Q: What does r2SCAN+SOC give for a (110) slab of monoclinic Ba4Bi2S [C2/m] (film thickness 8.9 Å)?
A: The ionization energy is 2.72 eV.

Task: estimate the DFT-r2SCAN result for a neutral V_Ag center in a sheet of Ag2RuBr6 (36 atoms per supercell).
Answer: ionization energy 6.38 eV

Q: What does DFT-HSE06 give for the (010) surface of Li2BrI [Cm] (4.3 Å film)?
A: The ionization energy is 7.63 eV.

Task: estimate the TM result for a (11-20) slab of rhombohedral CsAuF6 [R-3m] (film thickness 12.1 Å).
Answer: ionization energy 8.69 eV

Q: What does DFT-r2SCAN give for a (001) slab of monoclinic Pb2RuBiO6 [P21/c] (film thickness 16.6 Å) (remark: not the ground state)?
A: The ionization energy is 4.60 eV.

Task: estimate the HISS result for a (100) slab of orthorhombic In5As2Sb3 [Imm2] (film thickness 9.0 Å).
Answer: ionization energy 5.28 eV

Task: estimate the HISS+SOC result for the (11-20) surface of RaCa2As2 [P-3m1] (12.2 Å film).
Answer: ionization energy 4.02 eV

Q: What does MS0 give for a (100) slab of orthorhombic Ca2MgAsSb [Cmc21] (film thickness 8.8 Å)?
A: The ionization energy is 3.81 eV.

Task: estimate the MS-B86bl result for a (11-20) slab of trigonal BaCu2Se2 [P-3m1] (film thickness 6.3 Å).
Answer: ionization energy 3.16 eV

Q: What does DFT-HSE06 give for a (010) slab of monoclinic FeTa2O6 [C2/m] (film thickness 5.6 Å)?
A: The ionization energy is 4.89 eV.

Q: What does sX-LDA give for a (100) slab of orthorhombic KSnH [Ama2] (film thickness 14.0 Å)?
A: The ionization energy is 3.03 eV.

Q: What does DFT-HSE06 give for a (100) slab of tetragonal La2PdO2 [I4/mmm] (film thickness 7.9 Å)?
A: The ionization energy is 2.81 eV.